an m-Hf₀.₅Zr₀.₅O₂ (001) slab in vacuum (P21/c, 3 cation layers) (Hf and Zr ordered on alternating planes, unpassivated) was studied in r2SCAN+rVV10 (remark: not checked against measurements; it may have no barrier to the lower form; only metastable), where its mean nearest-neighbor cation–anion distance in cation layer 1 from the face with higher E_vac equals 2.062 Å, its mean nearest-neighbor cation–anion distance in cation layer 2 from the face with higher E_vac equals 2.124 Å and its mean nearest-neighbor cation–anion distance in cation layer 3 from the face with higher E_vac equals 2.060 Å.

the gas-phase dissociative ionization e⁻ + HiPr-fmd → iPr-fmd + H⁺ + 2 e⁻ (parent molecule: N,N'-diisopropylformamidine) was studied in PBE0-D3(BJ)//ωB97X-D3(BJ), where its 0 K thermochemical threshold energy equals 17.59 eV.

O3 adsorbed on Ru(0001) precovered with 2.5 acac per nm² (1.59 nm² cell, acac: acetylacetonate) was studied in rev-vdW-DF2 (remark: includes a transfer of charge that depends on the cell, and is probably overstated; an adsorbed state may be short-lived; only a state on top of the layer, and a chemisorbed one may have been missed; it may split as it lands), where its total net Bader charge summed over the adsorbate atoms equals -0.66 e, its change in work function due to adsorption equals 0.92 eV and its highest harmonic wavenumber of the adsorbate equals 985 1/cm.

Ga on Zn's site next to a vacancy of In in InGaZnO4 [P2/m] (with its cations ordered, in its lowest form at each charge) was studied in HSEsol (remark: the supercell may bias an open shell's anisotropy; not checked against measurements), where its dE_f/dε_∥ ((001) biaxial strain, tension positive, charge state -1, E_F = E_VBM) equals 45 meV/% and its dE_f/dε (uniaxial stress ∥ [100], tensile ε > 0, q = -1, E_F = E_VBM) equals 37 meV/%.

Arsenic on the carbon site in 4H-SiC [No. 186] (substitution at the 2b Wyckoff site, 4-fold coordinated by silicon, mean distance 1.88 Å, chemical potentials set to those of the pure elements) was studied in rev-vdW-DF2 with HSE06 band edges (remark: not converged with the cell's size; not checked against measurements), where its defect formation energy with E_F halfway between the VBM and CBM equals 3.34 eV and its stable charge state q at midgap E_F equals 1 e.

Within rev-vdW-DF2//r2SCAN+rVV10, the reaction ZrCp(NMe2)3 → Zr(C5H5)(NMe2)2* + NMe2* (ZrCp(NMe2)3 = (cyclopentadienyl)tris(dimethylamido)zirconium) on a-HfO₂ slab with 6.7 surface OH per nm² (simulation cell cross-section 1.19 nm²) (remark: r2SCAN+rVV10 missed its lab check on barriers; a lower path may exist; one patch of a glass that a learned potential made; the saddle may be that of another motion) is found to have a saddle-point energy relative to the isolated reactants of 0.06 eV.

AlMe2(OiPr) adsorbed on bare InP(110) (coverage 0.68 per nm², intact) was studied in r2SCAN+rVV10, where its slab deformation energy equals 0.44 eV, its distortion energy of the adsorbate, E_dist,ads equals 1.06 eV, its interaction term of the adsorption energy, with adsorbate and surface in their deformed geometries equals -3.45 eV and its change in nonlocal dispersion energy on adsorption equals -0.50 eV.

Within DFT-r2SCAN, the Σ5 (210)[001] symmetric tilt grain boundary in diamond-cubic Ge is found to have a minimum Ge-Ge distance of 2.42 Å.

monoclinic ZrO₂ (P21/c) alloyed with Ba and W at 6.25% and 6.25% of the metal sites, respectively (zero external stress, random alloy modelled by one Zr₂₈Ba₂W₂O₆₄ SQS) was studied in r2SCAN+rVV10, where its average dynamical charge of Ba, Born (transverse) equals 2.93 e, its average dynamical charge of Zr, Born (transverse) equals 5.36 e, its average dynamical charge of W, Born (transverse) equals 6.96 e and its average dynamical charge of O, Born (transverse) equals -2.65 e.

Mn5Si3-type Ti₅Si₃ was studied in r2SCAN+SOC (remark: not checked against measurements), where its specific Sharvin conductance, (0001) plane equals 0.397 ×10¹⁵ S/m², its specific Sharvin conductance, (101̄0) plane equals 0.281 ×10¹⁵ S/m², its specific Sharvin conductance, (112̄0) plane equals 0.280 ×10¹⁵ S/m², its specific Sharvin conductance, (101̄1) plane equals 0.375 ×10¹⁵ S/m² and its direction-averaged specific Sharvin conductance equals 0.340 ×10¹⁵ S/m².

An ordered alloy with boron at a site fraction x = 1/8 on the aluminum sublattice of AlN [No. 186] (B4 parent lattice, cell formula Al₇BN₈, cell symmetry P3m1, total charge 0, shear plane (101̄0), shear direction [1̄21̄0], all other stresses zero) was studied in RPBE (remark: not checked against measurements; the pure host may fail in another way; the functionals may not fail in the same way; earlier instabilities weren't tested), where its ideal shear strength change (τ_alloy − τ_host)/τ_host equals -24.2 %.

An In atom (bonded to 6 O; to 5 O without the defect; 2.60 Å from the defect) at interstitial H (charge -1; as a hydroxyl; nearest metals In at 2.6 Å, In at 2.6 Å, Ga at 2.7 Å, Zn at 2.8 Å and In at 3.1 Å) in amorphous In-Ga-Zn oxide (In:Ga:Zn = 3:1:2) was studied in LAK on r2SCAN geometries (remark: such values missed their lab check, which had only other elements; a learned potential made the glass; it may ionize in a larger cell; metals trap two of the electrons, and in HSE06 such forms are almost never as stable as charge +1), where its ¹¹⁵In NQCC (C_Q) equals 124 MHz.

Within rev-vdW-DF2, SiH₃OC(CH₃)(CHC(CH₃)(O)) on Ir(211) (remark: this method missed its lab check on binding energies; a lower, chelated state may have been missed; some starts fell apart, so it may be short-lived) is found to have a ΔG_ads (harmonic approximation, 200 °C, 10 Pa) of -1.35 eV, a ΔG_ads (harmonic approximation, 300 °C, 10 Pa) of -1.04 eV and a ΔG_ads (harmonic approximation, 400 °C, 10 Pa) of -0.74 eV.

the reaction CH3C(CH)CH2* → CH3C(C)CH2* + H* on Al-terminated Al3Ta(110) was studied in r2SCAN+rVV10//rev-vdW-DF2 (remark: the same calculation in rev-vdW-DF2 missed its lab check), where its reaction barrier measured from the adsorbed reactant equals 0.77 eV.

an N dangling bond (backed by two Si) near the interface of Si2N2O on Si(001) (4.6 Å into the amorphous Si2N2O from interface 1) was studied in DFT-HSE06 (remark: one site in one model; one charge is only metastable; this method missed its lab check), where its ε_vert(0→-1) − E_V(Si) equals 0.73 eV, its E_relax after vertical transition (0 → -1) equals 1.03 eV and its ΔQ between the relaxed geometries of charge states 0 and -1 equals 1.4 amu^½ Å.

The cell's unreacted Si-H bonds (8, held in place) around the step PH3(g) → PH2* + H* (at two bonded surface atoms (bare Si and bare Si)) on otherwise H-passivated (110) surface of Si (supercell cross-section 1.3 nm²) was studied in PBEsol Born charges (remark: not checked against measurements; rough, from few k-points), where its total IR int. of their str. modes (before step, out-of-plane E-field) equals 58 km/mol.

Ge-doped monoclinic ZrO₂ (P21/c, 12.5% of cation sites) with the dopants successively filling adjacent cation planes perpendicular to the a axis of the polar phase (relaxed lattice, Zr₂₈Ge₄O₆₄ simulation cell) was studied in r2SCAN+rVV10, where its lattice angle β equals 98.2 deg and its V per cation equals 34.50 Å3.

Within PBEsol ΔSCF on HSE06 geometries, an As atom (bonded to 4 In at 2.61 to 2.89 Å; 1.9 Å into the InAs from the interface) in a stack of HfO₂ on InAs(001) with In termination (remark: atoms' shifts narrowly missed their lab check; one small model of the interface) is found to have an As 3d binding energy shift relative to the average inside the InAs layer of -0.13 eV, an As 3d core-level shift in the initial-state approximation, referenced to the mean line inside the InAs of -0.10 eV and a core-hole screening contribution to the As 3d shift with respect to the average line in the interior of the InAs of -0.03 eV.

The reaction OH* + Hacac → acac* + H2O (Hacac = acetylacetone (enol)) on a-Al₂O₃ slab with 7.2 surface OH per nm² (surface cell area 1.11 nm², p = 10 Pa) was studied in transition-state theory on r2SCAN+rVV10 (remark: this method missed its lab check on sticking probabilities; one patch of a glass that a learned potential made; other bonds change too; the slab has a lower form), where its log10 of the reverse rate constant in s⁻¹ at 250 °C equals 9.9.

A15 Mo3Al [Pm-3n] (r2SCAN structure) was studied in DFT-HSE06, where its Fermi velocity averaged over the Fermi surface equals 5.95 ×10⁵ m/s.

The etch step (*O)Si(OH)3 + HCOOH(g) → *OH + Si(OCHO)(OH)3(g) (HCOOH breaking the last Si-O back bond; once the site has reacted with 2 H2O) on amorphous SiO₂ slab terminated with OH at an areal density of 4.1 nm⁻² (scission of the 1.63 Å bond at the Si with starting Si-O bonds of 1.61, 1.61, 1.63 and 1.65 Å, in-plane cell area 1.45 nm²) was studied in r2SCAN+rVV10 (remark: one patch of a glass that a learned potential made; one site of one small amorphous model; the surface is metastable, as it has a lower form), where its Si-O distance at the transition state (a bond that the reaction forms) equals 1.87 Å, its O-H distance at the transition state (a bond that the reaction forms) equals 1.24 Å, its scissile O–H bond length in the transition structure equals 1.16 Å and its scissile Si–O bond length in the transition structure equals 1.80 Å.

Within RPBE//r2SCAN+rVV10, an inhibitor layer of pivalic acid (bound by tBuCOOH → C5H9O2* + ½ H2) on bare TiN(100) (1.78 nm² cell) (remark: r2SCAN+rVV10 missed its lab check on layers' densities and losses; its electronic state is in doubt) is found to have a differential reaction energy per molecule between coverages of 0 and 0.6 nm⁻² of -1.48 eV, a differential reaction energy per molecule between coverages of 0.6 and 1.1 nm⁻² of -1.40 eV, a differential reaction energy per molecule between coverages of 1.1 and 1.7 nm⁻² of -1.16 eV, a differential reaction energy per molecule between coverages of 1.7 and 2.2 nm⁻² of -1.42 eV, a differential reaction energy per molecule between coverages of 2.2 and 2.8 nm⁻² of -1.23 eV and a differential reaction energy per molecule between coverages of 2.8 and 3.4 nm⁻² of 0.70 eV.

Within r2SCAN+rVV10, the reaction O-[C4H12NSi]* + MoO2Cl2 → O-MoO2Cl* + [C4H12NSi]Cl at a full inhibitor layer of bis(dimethylamino)dimethylsilane (bound by SiMe2(NMe2)2 + H* → SiC4H12N* + C2H7N; 3.1 per nm²), less one molecule per cell, on amorphous Ta2O5 with 4.7 OH per nm² (1.27 nm² cell) (remark: one patch of a glass that a learned potential made; the slab has a lower form) is found to have a Bader charge on the reacting O atom in the transition state of -1.32 e, a Bader charge on the reacting Si atom in the transition state of 2.99 e, a Bader charge on the reacting Mo atom in the transition state of 2.59 e and a Bader charge on the reacting Cl atom in the transition state of -0.73 e.

Within harmonic transition-state theory on optB88-vdW//rev-vdW-DF2, the reaction Ti(CH3C(CH3)O)* → Ti* + CH3C(CH3)O* on Si-terminated C54-TiSi2(111) (remark: the same calculation in rev-vdW-DF2 missed its lab check on barriers; the barrier may be too low, as DFT didn't follow the whole path) is found to have a log10 k_fwd (s⁻¹) at 200 °C of -3.6, a log10 k_fwd (s⁻¹) at 300 °C of -0.8, a log10 k_fwd (s⁻¹) at 400 °C of 1.1 and a log10 of the backward rate constant in site⁻¹ s⁻¹ at 300 °C and unit coverages of 7.0.